1. non-crystalline SiO2 bearing 4.1 surface OH groups per nm², reaction O-H* + O-Ti(OEt)3* → (O)2Ti(OEt)2* + EtOH (later ligand exchange; following O-H* + Ti(OEt)4 → O-Ti(OEt)3* + EtOH; the grafted Ti is bonded to one O of the surface), 1.45 nm² cell: HSE06-D3(BJ)//r²SCAN+rVV10 with a ωB97M-V cluster correction (remark: r2SCAN+rVV10 missed its lab check on barriers; may be largely strain; one patch of a glass that a learned potential made) activation energy 0.79 eV, E(TS) − E(adsorbed products) 0.67 eV, overall barrier height including desorption, max(Ej − Ei) over all states i and later states j 1.11 eV
2. (111) surface of germanium with every outermost atom terminated by a single hydrogen atom, etch step (*Ge)GeCl3 → *GeCl + GeCl2(g) (GeCl2 leaving; once the site has reacted with 2 HCl), 1.25 nm² cell: HSE06-D3(BJ)//r²SCAN+rVV10 with a ωB97M-V cluster correction (remark: r2SCAN+rVV10 missed its lab check on barriers) energy barrier 0.94 eV, maximum energy increase from any state to any later state along the reaction path, counting desorption 0.94 eV
3. NH2/NH-terminated β-Si3N4(0001) (6.0 NH2/nm², 6.0 NH/nm²), etch step (*N)2(*NH)Si(SH) + HF(g) → (*N)2(*NH)SiF + H2S(g) (HF replacing SH), 1.50 nm² cell: HSE06-D3(BJ)//r²SCAN+rVV10 with a CCSD(T) cluster correction (remark: r2SCAN+rVV10 missed its lab check on barriers) activation energy from the adsorbed state 2.30 eV
4. 2×1-reconstructed Si(001) with all other surface sites terminated by Cl, reaction C2H2(g) → C2H2* (addition to dangling bonds; one C atom bonds to each site) at the two atoms of one dimer (bare Si and bare Si), 2.36 nm² cell: rev-vdW-DF2//r²SCAN+rVV10 (remark: r2SCAN+rVV10 missed its lab check on barriers) activation energy from the adsorbed state 0.03 eV, TS energy relative to isolated reactants -0.76 eV, reverse barrier 2.29 eV